Calculated properties

Task: estimate the DFT-PBEsol result for the Nb_{Ti} defect (site 1 of 2) in Ti₃CN₂ in C2/m (1 in 15).
Answer: length of lattice vector a 5.194 Å, cell parameter along the b axis 9.026 Å, cell length c 3.003 Å, average of the 6 shortest interatomic distances from the doping site 2.157 Å and relative change in volume per atom 0.966 %

Q: What does DFT-PBEsol give for the (010) facet of Al₂GaInS₆ in Cm (7.4 Å film)?
A: The electron affinity χ is 4.70 eV.

Q: What does r2SCAN+rVV10 give for the S_{P} defect in PbAu₂P₂ in Cmcm (1 in 12) (remark: doubtful: it includes the strain energy of another functional's geometry)?
A: The energy of substitution is 0.94 eV.

Task: estimate the GFN1-xTB (tight binding) result for Al₂In₂P₃As in Pmm2.
Answer: polycrystalline shear modulus in the Voigt-Reuss-Hill approximation 24.48 GPa and modulus of elasticity (Hill average) 65.54 GPa

Q: What does HSE06@PBE give for the O_{F} defect in rutile MgF₂ (under -2.4% of biaxial strain in the (001) plane, 12.5% O)?
A: The calculated maximum bandgap in the neighbourhood of the Fermi energy is 3.984 eV, the calculated gap between the highest occupied and lowest unoccupied levels is 3.865 eV, the total magnetization of the cell is 1 Bohr magnetons and the highest spin magnetic moment among all atomic sites is 0.510 Bohr magnetons.
In the lab, undoped MgF2 (P42/mnm) shows an optical gap of 11.8 eV (single crystal).

Q: What does revTPSS give for the neutral V_{N} defect in W₂MoN₃ in R32 (24-atom cell, from the pure elements) (remark: doubtful: it includes the strain energy of another functional's geometry)?
A: The formation energy is 0.02 eV.

Q: What does HSEsol give for the neutral V_{Ba} defect in InAuBaAs₂ in P3m1 (30-atom cell)?
A: The total magnetization of the cell is 0.000 Bohr magnetons and the highest spin magnetic moment among all atomic sites is 0.000 Bohr magnetons.

Q: What does DFT-PBE give for the (010) surface of VCrH in Cm (5.8 Å film) (remark: doubtful)?
A: The calculated Eg is 0.00 eV.